DFT results

[r2SCAN+rVV10] MgBe2Te3 (Cc): compression modulus = 52 GPa
[r²SCAN] CaLuMn4Si4 (P4/mmm): compression modulus = 85 GPa